crystal, space group, case, functional, remark, result
rhombohedral germanium telluride, -, strained +1.5% in shear between [0001] and [11̄00], PET-OMAD-S (machine-learned potential), -, total energy per atom referenced to zero strain 0.834 meV/atom; tangential stress 0.639 GPa
Ga₅InB₂Sb₈, R3m, uniaxial strain ε = -3% along [112̄0], MACE-MPA-0+D3(BJ) (machine-learned potential), -, "total energy per atom referenced to zero strain 4.539 meV/atom; uniaxial stress (+ tensile, − compressive) -1.782 GPa"
Ir₃RuSr₈, Pm3̄m, uniaxial strain ε = +2% along [111], SevenNet-0 (machine-learned potential), -, "total energy per atom referenced to zero strain 0.587 meV/atom; uniaxial stress (+ tensile, − compressive) 0.281 GPa"
NbAg₃S₂TeSe, Cm, +1% biaxial strain parallel to (001), vdW-DF3-opt1, -, total energy per atom referenced to zero strain 1.045 meV/atom; average in-plane stress (σxx + σyy)/2 (tensile > 0) 0.640 GPa
cubic dicalcium silicide, -, uniaxial strain ε = +4.5% along [001], WC, -, "total energy per atom referenced to zero strain 14.60 meV/atom; uniaxial stress (+ tensile, − compressive) 3.488 GPa"
AcAgOSe, P4/nmm, +0.5% biaxial strain in the (110) plane, r²SCAN, -, total energy per atom referenced to zero strain 0.384 meV/atom; average in-plane stress (σxx + σyy)/2 (tensile > 0) 0.575 GPa
tetragonal platinum(II) sulfide, -, strained +1.5% in shear between [001] and [100], PET-OMat-S (machine-learned potential), -, total energy per atom referenced to zero strain 0.469 meV/atom; tangential stress 0.503 GPa
CdMgSe₂, R3m, "-3.6% strain along the [0001] axis, no transverse cell relaxation", GGA-PBEsol, -, "total energy per atom referenced to zero strain 8.707 meV/atom; uniaxial stress (+ tensile, − compressive) -2.794 GPa"
Zn3In2O6, R3m, +3% biaxial strain in the (0001) plane, DFT-LDA, -, total energy per atom referenced to zero strain 19.13 meV/atom; average in-plane stress (σxx + σyy)/2 (tensile > 0) 7.689 GPa
Cd₃MgSeTe₃, Pmm2, uniaxial strain ε = +1% along [010], GGA-PBEsol, -, "total energy per atom referenced to zero strain 0.396 meV/atom; uniaxial stress (+ tensile, − compressive) 0.395 GPa"
zinc-blende CdTe, F-43m, +3% uniaxial strain along [110], r²SCAN, -, "total energy per atom referenced to zero strain 3.764 meV/atom; uniaxial stress (+ tensile, − compressive) 1.134 GPa"
Gd3ScO, Pm-3m, +2.4% biaxial strain in the (001) plane, MACE-MPA-0 (machine-learned potential), not the ground state, total energy per atom referenced to zero strain 8.880 meV/atom; average in-plane stress (σxx + σyy)/2 (tensile > 0) 2.391 GPa